First-principles data

WMoSe2Te2 [No. 187] by r2SCAN+D3(BJ) (remark: doubtful) -> mh* (harmonic average over directions) 0.950 m_0
CaPbTi2O6 [P4mm], +1.5% uniaxial strain along [110] by GGA-PBEsol -> mh* (harmonic average over directions) 0.521 m_0
GaInO3 [No. 8] by LDA (remark: doubtful) -> mh* (harmonic average over directions) 1.989 m_0
GeSi2N4 [No. 6], pressure: 10 GPa by GLLB-SC -> mh* (harmonic average over directions) 1.328 m_0
cubic perovskite lead titanium oxide, pressure: 4 GPa by WC -> mh* (harmonic average over directions) 0.403 m_0
Ba3AlAs3 [No. 64] by GGA-PBEsol -> mh* (harmonic average over directions) 0.755 m_0
BaAg2SnS4 [I222], +1% biaxial strain in the (001) plane, other dimensions held by WC -> mh* (harmonic average over directions) 0.445 m_0
LiAuIn2Se4 [No. 82] by GGA-PBEsol -> mh* (harmonic average over directions) 0.150 m_0
Ge4S2SeTe [No. 6], +2% biaxial strain parallel to (001) by rev-vdW-DF2 -> mh* (harmonic average over directions) 0.899 m_0, strain energy per atom 4.481 meV per atom, half-trace of the in-plane stress tensor (compression negative) 1.493 GPa
2H-WSSe [P63mc], -2% biaxial strain in the (0001) plane by r²SCAN -> mh* (harmonic average over directions) 0.768 m_0
FePdAs2Se2 [No. 4], pressure: 10 GPa by GGA-PBEsol (remark: doubtful) -> mh* (harmonic average over directions) 0.788 m_0
Zn2SnGeO6 [No. 146], +0.75% biaxial strain parallel to (0001) by GGA-PBEsol -> mh* (harmonic average over directions) 2.463 m_0
Ge3Sn2SiN8 [No. 6], [100] axis strained uniaxially by +2% by PBEsol+D3(BJ) (remark: doubtful) -> mh* (harmonic average over directions) 3.759 m_0
HfSnO4 [No. 13], -1.2% biaxial strain parallel to (010) by GGA-PBE (remark: doubtful) -> mh* (harmonic average over directions) 3.687 m_0
Sn4SSeTe2 [No. 6] by r²SCAN -> mh* (harmonic average over directions) 0.176 m_0
Sc3InN4 [R-3m] by GGA-PBE -> mh* (harmonic average over directions) 0.405 m_0, Voigt–Reuss–Hill shear modulus 123.1 GPa, VRH-averaged elastic modulus E 303.6 GPa, C11 383.6 GPa, C12 102.5 GPa